GaMg₄Zn in I422, No. 97; r²SCAN; lowest Γ-point phonon frequency excluding acoustic modes (imaginary reported as negative) 114.9 cm-1
B₅N₄Sb in I-4, No. 82; HSE; theoretical Eg^dir 4.019 eV
CaN₂Zr in R-3m, No. 166, +1% biaxial strain parallel to (0001), zero out-of-plane strain; HSEsol; theoretical Eg^dir 2.109 eV
Al₂As₃In₂Sb in P-4m2, No. 115, -1.5% uniaxial deformation along [001]; SCAN0; theoretical Eg^dir 1.964 eV
KO₂Rh in R3m, No. 160; MACE-MPA-0 (machine-learned potential); compression modulus 99 GPa
K₂LiNaSSe in Pmm2, No. 25; LDA; mixing energy relative to K₂Li₂SSe and K₂Na₂SSe in the P4mm structure 27.75 meV per atom
In7AlP8 in F-43m; r²SCAN; mh* (harmonic average over directions) 0.207 m₀
ScSi₂Y in Amm2, No. 38; HSE; V/N 19.8 A^3/atom
GaNbO4 in Cmcm; vdW-DF-C09; formation energy from the elements -2.47 eV/atom
Ga5P3AsSb in R3m; r²SCAN; ρ_calc 4.740 g cm⁻³; nearest-neighbor distance averaged over all atoms 2.401 Å; unit-cell parameter a 3.981 Å; cell length c 48.86 Å; mean bond length between the Ga site and its 4 nearest neighbours 2.442 Å
LaRuSn3 in I4mm; PET-OMAD-S (machine-learned potential); Voigt–Reuss–Hill shear modulus 15.63 GPa; Young's modulus (Voigt–Reuss–Hill average) 44.05 GPa; C11 102.5 GPa; C12 70.60 GPa; C13 65.62 GPa; C33 118.3 GPa
Co₆HfSn₃Zr₂ in Immm, No. 71; r²SCAN; magnetic moment 0.50 μB/atom